First-principles data

[DFT-PBEsol] YAgTe2 (yttrium silver telluride) in P2/m (remark: doubtful): mean clamped-ion dielectric constant = 11.34, direction-averaged n(0) = 3.367
[DFT-PBEsol] Br1 Cs4 I1 O1 in I4mm (remark: doubtful): mean clamped-ion dielectric constant = 3.037, direction-averaged n(0) = 1.743
[DFT (LDA)] MgAs2 (magnesium arsenide) in Pna2_1 (remark: doubtful): mean clamped-ion dielectric constant = 9.467, direction-averaged n(0) = 3.077
[DFT (r2SCAN)] Ge1 Li2 Pb1 S3 Se1 in Cm: mean clamped-ion dielectric constant = 6.932, direction-averaged n(0) = 2.633
[r2SCAN+D3(BJ)-ATM] Cd5 Mg1 S4 Se1 Te1 in Pm (remark: doubtful): mean clamped-ion dielectric constant = 5.648, direction-averaged n(0) = 2.377
[DFT-PBEsol] Bi1 Ca2 Rb2 Sb1 in P4mm, +1.5% uniaxial strain parallel to [100] (remark: doubtful): mean clamped-ion dielectric constant = 6.643, direction-averaged n(0) = 2.577
[EV93] Ba6MgZnO8 (barium magnesium zinc oxide) in R32: mean clamped-ion dielectric constant = 4.045, direction-averaged n(0) = 2.011, optical anisotropy Δn (ne − no) = 0.004
[DFT-PBEsol] Ag2 Cu1 P1 S4 in I-4 (remark: doubtful): mean clamped-ion dielectric constant = 9.053, direction-averaged n(0) = 3.009
[AK13] K2 Na2 S1 Se1 in P4mm: mean clamped-ion dielectric constant = 2.759, onset of the high-absorption region (α ≥ 10/μm) = 6.548 eV, reflectance R at λ = 589 nm = 6.113 %, n(589 nm) = 1.657, imaginary refractive index (589 nm) = 0.000, n(193 nm) = 2.327
[DFT (r2SCAN)] Ba2SrCaTe4 (barium strontium calcium telluride) in I4/mmm: mean clamped-ion dielectric constant = 5.472, direction-averaged n(0) = 2.339, optical anisotropy Δn (ne − no) = 0.000
[AK13] As1 Na2 S4 Sc1 in P2/m, cell parameters taken from Na2ScSbS4: mean clamped-ion dielectric constant = 6.377, direction-averaged n(0) = 2.525
[DFT (LDA)] O6 P2 Ra1 in P-31m: mean clamped-ion dielectric constant = 3.306, direction-averaged n(0) = 1.818, optical anisotropy Δn (ne − no) = 0.019
[DFT (r2SCAN)] CsRb3Te4 (cesium rubidium telluride) in Pm: mean clamped-ion dielectric constant = 5.070, direction-averaged n(0) = 2.252
[DFT-PBEsol] Br2 Cl2 Cs2 Ge1 in I4/mmm (remark: doubtful: two programs disagree under PBEsol): mean clamped-ion dielectric constant = 4.374, direction-averaged n(0) = 2.091
[DFT-PBEsol] La4Ti4SiGeO18 in Cm: mean clamped-ion dielectric constant = 5.067, direction-averaged n(0) = 2.251
[DFT-PBEsol] LiRhSe2 (lithium rhodium selenide) in P-3m1 (remark: doubtful): mean clamped-ion dielectric constant = 21.97, isotropic average of the lattice thermal conductivity tensor at 300 K = 8.746 W/mK, in-plane (⊥ c) lattice thermal conductivity at 300 K = 12.25 W/mK, c-axis lattice thermal conductivity at 300 K = 1.729 W/mK, average lattice thermal conductivity of the isotopically pure crystal at 300 K = 9.045 W/mK, direction-averaged n(0) = 4.687
[AK13] Ba2Ag2O3 (barium silver oxide) in C2/m: mean clamped-ion dielectric constant = 3.832, direction-averaged n(0) = 1.958
[AM05] Ag1 Ca1 O4 Sb1 in I-4 (remark: doubtful): mean clamped-ion dielectric constant = 3.403, direction-averaged n(0) = 1.845
[r2SCAN+D3(BJ)] ScVO4 (scandium vanadium oxide) in P2/c: mean clamped-ion dielectric constant = 6.027, direction-averaged n(0) = 2.455
[DFT-PBEsol] In3 Sb2 Se6 Y1 in Cm (remark: doubtful): mean clamped-ion dielectric constant = 20.19, direction-averaged n(0) = 4.493
[HLE16] high-pressure δ-V2O5: mean clamped-ion dielectric constant = 8.967, direction-averaged n(0) = 2.995 [measured: V2O5 (Pmmn): electronic permittivity = 4, refractive index = 2.42]
[DFT (r2SCAN)] MgCd2ZnS4 (magnesium cadmium zinc sulfide) in P-42m: mean clamped-ion dielectric constant = 4.982, direction-averaged n(0) = 2.232, optical anisotropy Δn (ne − no) = 0.017
[AK13] H1 Mg1 P1 Ra1 in P3m1, (0001) plane strained biaxially by +1%, remaining dimensions unchanged: mean clamped-ion dielectric constant = 5.584, direction-averaged n(0) = 2.363, optical anisotropy Δn (ne − no) = -0.077
[DFT (r2SCAN)] Cd5MgS4Se2 in Pmm2: mean clamped-ion dielectric constant = 5.409, direction-averaged n(0) = 2.326
[DFT (LDA)] Al1 Na1 Po1 Te1 in Ima2 (remark: doubtful): mean clamped-ion dielectric constant = 8.673, direction-averaged n(0) = 2.945
[DFT-PBEsol] Cu2 S2 Si1 Te1 in Imm2, under an applied pressure of 8 GPa (remark: doubtful): mean clamped-ion dielectric constant = 10.60, direction-averaged n(0) = 3.255
[DFT (r2SCAN)] Be1 S1 Te1 Zn1 in Pm: mean clamped-ion dielectric constant = 6.400, direction-averaged n(0) = 2.530
[DFT (r2SCAN)] BeMgCd2Te4 (beryllium magnesium cadmium telluride) in Cm: mean clamped-ion dielectric constant = 6.673, direction-averaged n(0) = 2.583
[DFT (r2SCAN)] NaAg2ScCl6 in R-3: mean clamped-ion dielectric constant = 3.442, direction-averaged n(0) = 1.855, optical anisotropy Δn (ne − no) = 0.007
[DFT-PBEsol] K2NaTa3O9 (potassium sodium tantalum oxide) in P-3m1: mean clamped-ion dielectric constant = 5.370, direction-averaged n(0) = 2.317, optical anisotropy Δn (ne − no) = -0.001
[AM05] B1 Ga5 N6 in P3m1: mean clamped-ion dielectric constant = 5.695, direction-averaged n(0) = 2.386, optical anisotropy Δn (ne − no) = -0.018
[DFT-PBEsol] KIrS2 (potassium iridium sulfide) in R3m (remark: doubtful): mean clamped-ion dielectric constant = 8.951, direction-averaged n(0) = 2.992